the reaction CH3CH2OH* → CH3CHOH* + H* on Ir(111) precovered with 7.8 Cl per nm², 1.03 nm² cell by harmonic transition-state theory on r2SCAN+rVV10//rev-vdW-DF2 (remark: the same calculation in rev-vdW-DF2 missed its lab check on clean surfaces' barriers; the search may have missed a lower arrangement of the layer; the barrier may be too low, as DFT didn't follow the whole path) → log10 of the reverse rate coefficient in s⁻¹ per surface site at 300 °C, for unit coverages of the reacting species 11.8, log10 of the unblocked reaction probability per gas-surface encounter at 300 °C (no blocking by the layer) -5.9
the aqueous cleavage of the Al-N bond of AlCl2(H2O)-NHAl(OH)2(H2O) (a cluster model of AlN) by H2O2 (keeping its O-O bond), 3 further explicit waters, etchant at 1 mol/L, a path on which the metal first binds the new group by ωB97M-V/C-PCM//B3LYP-D4 (remark: this method missed its lab check; includes the metal's uptake of water; the metal may hold too few waters; forms with a further bridge, which can be much lower, were left out) → reactant-complex free energy at 25 °C, referenced to the free reactants -29.8 kJ/mol, Gibbs free energy of the first transition state (Al-O bond formation and H transfer) relative to the separated reactants at 25 °C 3.6 kJ/mol, relative free energy of the pre-cleavage intermediate carrying a new non-aqua ligand on the metal (25 °C, sum of isolated reactants set to zero) -9.1 kJ/mol, free energy of the second transition state (Al–N bond breaking) relative to the isolated reactants at 25 °C 45.4 kJ/mol, relative Gibbs energy of the post-reaction complex (25 °C, separated reactants as zero) -65.8 kJ/mol
freestanding Al₂O₃ thin film with (010) surfaces and 12 cation layers derived from the bulk θ structure (C2/m), indexed on a 11.8 × 2.9 × 5.6 Å cell, bare by r2SCAN on r2SCAN+rVV10 geometries (remark: not checked against measurements) → surface formation energy (mean of both faces) 1.91 J m⁻², energy relative to the bulk α (corundum, R3̄c) phase 372.5 meV per cation, magnitude of the vacuum potential step across the slab 0.00 eV
gaseous SiBrI3, name: bromotriiodosilane by G0W0@ωB97X-D3(BJ)//ωB97X-D3(BJ) (remark: not checked against measurements) → binding energy of occupied level 8, counted from the highest, with levels of like energy grouped 21.5 eV, binding energy of occupied level 9, counted from the highest, with levels of like energy grouped 22.5 eV, binding energy of occupied level 10, counted from the highest, with levels of like energy grouped 24.9 eV
unsupported (101) thin film of polar orthorhombic HfO₂ (space group Pmn21) with a thickness of 6 metal-atom layers, indexed on a 3.4 × 5.1 × 3.8 Å cell, with 2 H2O taken up on each face per 26 Å² cell, faces named by its polarization as cut by r2SCAN+rVV10 (remark: not checked against measurements; the film left that phase as it relaxed, and what it became depends on the search) → effective coordination number (ECoN) of cation layer 1 from the positive polar face 6.8, effective coordination number (ECoN) of cation layer 2 from the positive polar face 6.8, effective coordination number (ECoN) of cation layer 3 from the positive polar face 6.8, effective coordination number (ECoN) of cation layer 4 from the positive polar face 6.8, effective coordination number (ECoN) of cation layer 5 from the positive polar face 6.8, effective coordination number (ECoN) of cation layer 6 from the positive polar face 6.8
γ-InSe (R3m) with 2 at.% of the Se sublattice occupied by Cl (3.4×10^20 cm^-3), bulk layered crystal, periodic array of neutral dopants, site beside 3 In (in its layer's upper half, along z), at the undoped r2SCAN+rVV10 lattice, no spin-orbit coupling by TASK on r2SCAN+rVV10 geometries (remark: the same calculation in HSE06 missed its lab check; the band is ill-defined at some k-points; the sampled k-points may miss some valleys) → conduction-electron optical mass m_opt 0.404 m0, Drude plasma frequency 1.08 eV
OH-terminated α-cristobalite SiO₂(101) with 4.9 single Si-OH groups per nm², band of the Si-O stretch of O bonded to Si and Zr (mixed with the Zr-O stretch of O bonded to Si and Zr; one mode per cell) at the reacting site after the step Zr-O-H* + HfCl4 → Zr-O-HfCl3* + HCl (earlier: ZrCl4 binds at O-H and loses Cl as HCl, then H2O replaces the grafted group's Cl with OH, releasing HCl (three times)), 1.6 nm² cell by DFT-PBEsol (remark: such values missed their lab check in r2SCAN+rVV10; the product may have lower forms) → vibrational frequency in the harmonic approximation 996 cm-1
Si-doped In₂O₃ (Ia-3, 4.8×10²⁰ cm⁻³, 1.56% of In sites substituted), periodic array of neutral dopants, site beside 6 O, at the undoped r2SCAN lattice, site symmetry -3, no spin-orbit coupling by LAK on r2SCAN geometries (remark: not checked against measurements; another form is close in energy, and other methods may prefer it) → εF − εc for the undoped host with a jellium background at matched electron concentration 0.814 eV
near-interface Si vacancy in Si₄O₅N₂/Si(001), 3.4 Å into the Si from interface 1, at a site bonded to 4 Si by DFT-HSE06 (remark: one site in one model; one charge is only metastable; a nearby site is lower; a lower state of another sort isn't counted; this method missed its lab check) → (+2/+1) charge transition level above the Si VBM -0.14 eV, distance of the (+2/+1) trap level below EC of Si 1.27 eV, ε(+2/+1) − E_VBM, a-Si₄O₅N₂ 2.36 eV, energy from the +2/+1 transition level up to the amorphous Si₄O₅N₂ CBM 3.64 eV
ZrO₂ (polar orthorhombic, No. 29) doped with Y and Mo on 6.25% and 3.12% of the cation sites respectively, stress-free, one quasi-random Zr29Y2MoO64 cell, lowest unconstrained path found for polarization reversal in 32 formula units by HSE06 on r2SCAN+rVV10 geometries (remark: not checked against measurements) → ferroelectric switching energy barrier 15.1 meV per formula unit
amorphous In-Ga oxide (In:Ga = 1:5), Ga atom (bonded to 4 O; 3.16 Å from the defect) at an O vacancy (charge 0; the missing O was bonded to 2 In and 2 Ga; nearest metals Ga at 1.0 Å, Ga at 2.2 Å, In at 2.2 Å, In at 2.8 Å and Ga at 3.2 Å) by DFT-r2SCAN (remark: not checked against measurements; a learned potential made the glass; with the core hole its sign may differ) → initial-state gallium 1s core-electron binding energy minus its mean value in the film without defects 0.09 eV, defect-induced initial-state shift in the Ga 1s binding energy of the same atom 0.02 eV
gaseous ZnClBr, name: bromochlorozinc by binary-encounter-Bethe (BEB) theory on G0W0 levels//ωB97X-D3(BJ) (remark: not checked against measurements) → electron-impact TICS at 12 eV 0.185 Å², electron-impact TICS at 15 eV 1.73 Å², electron-impact TICS at 20 eV 4.14 Å², electron-impact TICS at 30 eV 7.31 Å², electron-impact TICS at 50 eV 9.76 Å², electron-impact TICS at 70 eV 10.2 Å²
conversion of adsorbed Hf(NH₃)F₂ to adsorbed Hf(NH₂)(HF)F on the Hf/N-terminated HfN(100) surface by RPBE//rev-vdW-DF2 (remark: this method puts whole depositions too far uphill) → reaction energy with each species adsorbed separately 1.51 eV
Au (Fm3̄m), substitutional Ca by RPBE on r2SCAN geometries (remark: not checked against measurements) → dissolution energy of Ca, referenced to bulk Ca -1.88 eV
GaN, B incorporated on the Ga sublattice adjacent to Fe incorporated on the Ga sublattice, net spin 5 μB at charge 0 and 4 μB at charge -1 by HISS + one-dimensional multiphonon theory with HSE06 coupling (remark: other routes probably dominate; such values missed their lab check badly, and real capture can be far faster) → σn (direct multiphonon, 300 K, q = 0) 3.4e-20 cm²
AlN, Au incorporated on the Al sublattice, charge +2, spin 1, about C3v symmetry, nucleus: N with 4 Al at 1.91 to 2.13 Å, 3.03 Å from the atom with the most spin by DFT-HSE06 → isotropic hyperfine parameter A_iso of ¹⁴N 0.72 MHz, ¹⁴N dipolar HFCC A_dip (A∥ = A_iso + 2A_dip) 0.17 MHz, CQ(¹⁴N) 2.48 MHz, asymmetry of the EFG tensor 0.00, Voronoi atomic spin population ρ 0.024 electrons, PAW-sphere s spin population of the atom 0.001 electrons
alpha-Ga₂O₃ (R3̄c), Pt interstitial by DFT-HSE06 → nearest-neighbour Pt–O distance, charge state +2 1.99 angstrom, nearest-neighbour Pt–O distance, charge state 0 1.93 angstrom
a-In–Ga–Zn–O with cation ratio In:Ga:Zn = 2:3:1, Ga atom (bonded to 4 O; 3.36 Å from the defect) at an O vacancy with one H 2.5 Å away (charge -1; as H on metal; the missing O was bonded to 2 Ga and 1 Zn; the metals nearest to the vacant site are Ga at 1.4 Å, Zn at 1.6 Å, Ga at 2.9 Å, Ga at 3.4 Å and Zn at 3.4 Å) by LAK on r2SCAN geometries (remark: such values missed their lab check; a learned potential made the glass; metals trap two of the electrons, and in HSE06 such forms are almost never as stable as charge +1) → ⁷¹Ga QCC (C_Q) -17.6 MHz
Si(111) with a full monolayer of OH in on-top sites, In atom (in C2H6In; bonded to 2 C, and to O of the surface) of reacted InMe3 (split into C2H7InO (with OH from the slab, with no bond to the surface) and CH3 (on Si)), coverage 0.87 per nm² by r2SCAN+rVV10 (remark: an idealized termination; other products may be lower) → minimum In–C bond length 2.13 angstrom, max. In-C bond distance 2.14 angstrom, In–O bond length to the surface 2.10 angstrom, vertical distance above the highest heavy atom of the adsorbate-free surface 2.6 angstrom
tetragonal SrTiO3 (I4/mcm), vacancy of O next to interstitial H, charge +1, Cs but nearly C2v symmetry, local vibrational mode: the 3rd highest of 3, a bend or wag of H across its bonds to Ti and Ti by PBEsol at r2SCAN's lattice (remark: the perfect host has unstable modes in r2SCAN; the H fills the vacancy; may lie within the host's longitudinal optical band) → ω_harm (70-site cell, 1 k-point) 820 cm-1
single H adatom on the Ru(101̄0) surface by transition-state theory on PBEsol (remark: the same calculation in r2SCAN+rVV10 missed its lab check on barriers; only a scale, as the barrier is under 3 kT) → k_hop per path along the easiest direction (T = 250 °C) 7.5e+11 s⁻¹, k_hop per path along the easiest direction (T = 400 °C) 1.4e+12 s⁻¹
monoclinic ZrO₂, Nb incorporated on the Zr sublattice adjacent to a F interstitial, charge -2, spin 1, about C1 symmetry, nucleus: Zr with 7 O at 2.03 to 2.30 Å, 3.39 Å from the atom with the most spin by DD-PBE0 on HSE06 geometries (remark: hardly checked against measurements for such a metal; the isotropic part is numerically unsure by about 3 MHz; the isotropic part lacks core polarization) → isotropic ⁹¹Zr HFCC -3.22 MHz
HfB₂ (P6/mmm), bound N–vacancy pair, with the vacancy on the B site,, N next to 2 B, including the vacancy's formation, N taken from NH3 with release of H2, removed B referred to the pure element by r2SCAN+rVV10 on rescaled r2SCAN geometries (remark: not checked against measurements) → energy of solution ΔE_sol (ZPE not included) 4.66 eV, dissolution energy with r2SCAN zero-point correction 4.21 eV
bare Rh(111), ordered monolayer of the thiol C11H24OS (R-SH → RS* + ½ H2, R = 11-hydroxyundecyl), 4.02 molecules per nm², 1 per cell by rev-vdW-DF2 (remark: this kind of calculation missed its lab check) → film thickness from the topmost atom of the uncoated substrate to the topmost atom of the monolayer, ignoring hydrogen 12.2 angstrom